{"compound": "Sc2O3", "space_group": "C2/m", "system": "-3.6% [001] uniaxial strain, lateral dimensions fixed", "method": "PET-OMat-S (machine-learned potential)", "strain energy [meV atom⁻¹]": 13.14, "uniaxial stress (tension positive) [GPa]": -9.857}
{"compound": "h-BN", "system": "shear strain of +3.38% between the [1-100] and [11-20] directions", "method": "GFN1-xTB (tight binding)", "strain energy [meV atom⁻¹]": 9.882, "shear stress τ [GPa]": 10.20}
{"compound": "ordered In0.5Ga0.5P0.5Sb0.5", "space_group": "P3m1", "system": "-0.5% equibiaxial strain in (0001)", "method": "PBEsol", "strain energy [meV atom⁻¹]": 0.593, "avg. in-plane stress (+ = tension) [GPa]": -0.675}
{"compound": "ordered Rb0.5K0.5NbO3", "space_group": "P4/mmm", "system": "ε_[001] = -0.8%, uniaxial", "method": "PBEsol", "strain energy [meV atom⁻¹]": 1.029, "uniaxial stress (tension positive) [GPa]": -3.160}
{"compound": "ordered Sc0.5In0.5N", "space_group": "P3m1", "system": "+1.5% equibiaxial strain in (0001)", "method": "PBE", "strain energy [meV atom⁻¹]": 4.260, "avg. in-plane stress (+ = tension) [GPa]": 2.849}
{"compound": "wurtzite ZnSe", "space_group": "P6_3mc", "system": "-0.75% equibiaxial strain in (0001)", "method": "Stillinger-Weber (force field)", "strain energy [meV atom⁻¹]": 0.877, "avg. in-plane stress (+ = tension) [GPa]": -0.823}
{"compound": "BaPbHf2O6", "space_group": "P4/mmm", "system": "-1% equibiaxial strain in (001)", "method": "SevenNet-l3i5 (machine-learned potential)", "strain energy [meV atom⁻¹]": 3.290, "avg. in-plane stress (+ = tension) [GPa]": -3.692}
{"compound": "AgCrSeTe", "space_group": "R3m", "system": "+3% biaxial (0001) strain at constant perpendicular cell length", "method": "PBEsol", "remark": "doubtful", "strain energy [meV atom⁻¹]": 15.16}
{"compound": "Ir2TlPb2", "space_group": "P-3m1", "system": "ε_[0001] = +2.4%, uniaxial", "method": "PBE", "remark": "doubtful: it includes the strain energy of another functional's geometry", "strain energy [meV atom⁻¹]": -5.056}
{"compound": "D022 NbPd3", "space_group": "I4/mmm", "system": "-1.6% biaxial strain in the (100) plane", "method": "PET-OMat-S (machine-learned potential)", "strain energy [meV atom⁻¹]": 6.039, "avg. in-plane stress (+ = tension) [GPa]": -3.862}
{"compound": "ZrWSn2S8", "space_group": "C2/m", "system": "shear strain of +2.25% between the [010] and [001] directions", "method": "MACE-MPA-0 (machine-learned potential)", "strain energy [meV atom⁻¹]": 0.493, "shear stress τ [GPa]": 0.303}
{"compound": "VTaO4", "space_group": "I4_1md", "system": "-2% equibiaxial strain in (001)", "method": "PET-OMat-S (machine-learned potential)", "strain energy [meV atom⁻¹]": 10.68, "avg. in-plane stress (+ = tension) [GPa]": -7.512}